First-principles data

1. subsurface oxygen occupying an interstitial position in Al-terminated Al3Ta(110), O coverage 10.0 atoms/nm² (7 per cell), most weakly bound atom at its most stable site 2.15–5 Å below the surface, the rest staying adsorbed: rev-vdW-DF2 O height above the topmost atoms of the clean surface -3.42 angstrom, r(O–nearest Al) 1.86 angstrom, r(O–nearest Ta) 2.15 angstrom, distance from O to its nearest O neighbor in the adlayer 4.57 angstrom, atoms-in-molecules (AIM) charge of oxygen -1.75 e
2. a-Si:H with C_H = 10 at.% (simulation cell: H12Si108), reaction Si-H + HF → Si-F + H2 of one molecule with one Si-H bond, at one 1.5 Å bond picked for a low product, with the attacked Si bonded to 1 H and 3 Si, and the leaving H to 1 Si: r2SCAN on r2SCAN+rVV10 geometries (remark: barely checked against measurements; a learned potential made the glass; probably about 0.2 eV too low, to judge by coupled cluster on molecules) energy barrier relative to the most stable pre-reaction complex at the bond 1.46 eV
3. clean Mo(110), reaction RuCpEt(CO)2 → Ru(C5H5)(CO)2* + Et* (RuCpEt(CO)2 = dicarbonyl(cyclopentadienyl)(ethyl)ruthenium), in-plane cell area 1.12 nm²: r2SCAN+rVV10 (remark: this method missed its lab check on barriers) barrier height measured from the adsorbed state 0.52 eV, transition-state energy relative to the separated reactants -3.79 eV
4. the gas-phase dissociation PdMe2 → PdMe + CH3: ωB97M-V//ωB97X-D3(BJ) (remark: not checked against measurements) bond dissociation energy at 0 K 2.01 eV
5. Al2O3 (amorphous, 7.2 surface OH per nm²), surface Al atom (bonded to 4 O, and to C of the adsorbate; 1.7 Å below the adsorbate-free surface's top heavy atom) beside intact adsorbed 1,3-dimethylimidazol-2-ylidene, coverage 0.90 × 10¹⁴ cm⁻²: PBEsol ΔSCF on r2SCAN+rVV10 geometries (remark: one small patch, and a learned potential made the glass; the surface is metastable, as it has a lower form) binding energy offset of the aluminum 2p3/2 photoemission peak from the substrate's own peak 0.36 eV
6. the gas-phase dissociative ionization e⁻ + NCO → CO⁺ + N + 2 e⁻, parent molecule: the neutral radical of the isocyanato ligand: CCSD(T)//ωB97X-D3(BJ) (remark: not checked against measurements) 0 K thermochemical threshold energy 16.24 eV
7. SiHCl3 adspecies on the Si termination of CoSi2(111): r2SCAN+rVV10//rev-vdW-DF2 (remark: the same calculation in rev-vdW-DF2 missed its lab check) adsorption energy E_ads (negative = bound) -0.41 eV, ΔE_f (vs. HCl(g), SiH4(g), H2(g)) -2.94 eV
8. GaP, manganese substitutional on gallium (Mn(Ga)), lowest-energy configuration for each charge state: DD-r2SCAN (remark: not checked against measurements) relaxation volume in charge state 0 2.5 Å3, (dE_f/dε_∥)_min over orientations, (001) biaxial strain, tension positive, q = 0 -83 meV/%, max. slope of formation energy vs. (001) biaxial tensile strain across orientational variants of the defect, charge 0 17 meV/%, lowest slope of formation energy vs. tensile strain among defect orientations, uniaxial stress along [110], charge 0 -40 meV/%, maximum ∂E_form/∂ε over orientations, uniaxial tension along [110] with lateral relaxation, charge state 0 8 meV/%
9. SiH3SiHSiH3 adsorption on Ru/Si-terminated CsCl-type RuSi(110): rev-vdW-DF2 (remark: a bond is so stretched that an adsorbate may be little more than its pieces; some starts fell apart, so it may be short-lived) shortest Si–Ru bond length between adsorbate and surface 2.40 angstrom, shortest silicon-silicon bond from adsorbate to surface 2.48 angstrom, shortest H–Ru bond length between adsorbate and surface 1.65 angstrom, longest Si-H bond length in the adsorbate 1.74 angstrom, d(Si–Si) in the adsorbate 2.51 angstrom
10. wurtzite CdS, indium substitutional on cadmium (In(Cd)): HSE06 nearest-neighbor In-S distance (charge state +1) 2.49 angstrom, In off-site displacement, q = +1 0.01 angstrom
11. wz-Al0.75Sc0.25N with a cation-site Ga concentration of 16.7%, (0001) layer biaxially strained by -2%, one Al28Sc12Ga8N48 quasirandom cell, no configurational averaging: LDA (remark: not checked against measurements) stiffened longitudinal acoustic velocity along c 9.03 km/s
12. Si3N4 capped with SiO2, model's 75 O atoms bonded to two Si in the amorphous SiO2 in a stack: PBEsol on HSE06 geometries (remark: atoms' shifts narrowly missed their lab check; one small model of the interface) average O 1s binding-energy shift in the initial-state approximation, referenced to the mean of the oxygen atoms inside the amorphous SiO2 0.02 eV, lowest value of the initial-state O 1s core-level shift (CLS) with the mean line inside the a-SiO2 layer taken as zero -0.39 eV, highest O 1s core-level BE shift excluding final-state effects, referenced to the mean line inside the amorphous SiO2 0.33 eV
13. gaseous MoF2(OH)⁺, triplet, cation of: difluoro(hydroxo)molybdenum: ωB97M-V//ωB97X-D3(BJ) (remark: the singlet is spin-contaminated, so the true gap is probably about twice this) triplet-to-singlet electronic energy change 0.27 eV
14. t-Te, substitutional hydrogen (H(Te)): r2SCAN+rVV10 Q_Bader(H), q = +1 -0.21 e, Q_Bader(H), q = -1 -0.21 e
15. zinc-blende SiGe (F-43m), interstitial Mn, an ordered alloy, in its lowest form at each charge: DD-r2SCAN (remark: the spin is unsure; not checked against measurements) minimum principal component of the elastic dipole tensor for q = 0 (positive = expansive) 2.1 eV, intermediate eigenvalue of the elastic dipole tensor in charge state 0 (positive for lattice expansion) 2.1 eV, P_1 in the 0 charge state (elastic dipole principal values ordered P_1 ≥ P_2 ≥ P_3, positive for dilatation of the crystal) 4.5 eV
16. isolated neutral Zn–Pb atom pair, energies in the center-of-mass system, collision at zero impact parameter, lowest state found: scalar-relativistic Hartree-Fock (remark: not checked against measurements; lacks spin-orbit coupling, which matters here) turning-point distance for a collision energy of 1 eV 2.233 angstrom, turning-point distance for a collision energy of 3 eV 2.005 angstrom, turning-point distance for a collision energy of 10 eV 1.715 angstrom, turning-point distance for a collision energy of 30 eV 1.444 angstrom, turning-point distance for a collision energy of 100 eV 1.165 angstrom